DFT results

A 2D sheet of TiSSe (on the lattice of HfSSe) was studied in DFT (PBE), where its electron affinity χ equals 5.44 eV. A 2D sheet of Bi2GaSbTe6 was studied in DFT (PBE), where its electron affinity χ equals 4.79 eV. A 2D sheet of WS2 was studied in DFT (PBE), where its electron affinity χ equals 3.91 eV. A sheet of WMoSTe3 was studied in DFT-LDA (remark: doubtful), where its electron affinity χ equals 3.68 eV. Within HSEsol, a 2D sheet of SnSSe (remark: doubtful) is found to have an electron affinity χ of 5.74 eV. A 2D sheet of BiAsSeTe2 was studied in DFT (PBEsol), where its electron affinity χ equals 4.58 eV. A sheet of WMoO6 was studied in DFT (PBE) (remark: doubtful), where its electron affinity χ equals 6.97 eV. A 2D sheet of Sb2Se2Te (+1.5% biaxial strain in its plane) was studied in DFT (PBE) (remark: doubtful), where its electron affinity χ equals 4.56 eV. Within PBE+D3(BJ), a 2D sheet of BiSbI6 is found to have an electron affinity χ of 3.89 eV. Within r2SCAN meta-GGA, a 2D sheet of Sc2Sb4Te9 is found to have an electron affinity χ of 4.14 eV. Within PBE+D3(BJ), a sheet of InGaTe2 (remark: doubtful) is found to have an electron affinity χ of 3.89 eV. Within r2SCAN+D3(BJ), a sheet of GaSe is found to have an electron affinity χ of 3.50 eV.